{"formula": "monoclinic InLiO7P2", "sg": "P21", "xc": "r²SCAN", "remark": "signs depend on the cell's orientation", "piezoelectric stress coefficient e34 [C/m²]": 0.09, "piezoelectric stress coefficient e36 [C/m²]": -0.07}
{"formula": "monoclinic KO8PrSe2", "sg": "P21/c", "case": "at 300 K", "xc": "r²SCAN", "heat-carrier mean free path (median) [nm]": 13, "median phonon group velocity (heat-carrying modes) [km/s]": 2.1, "median lifetime of heat-carrying phonons [ps]": 5.1}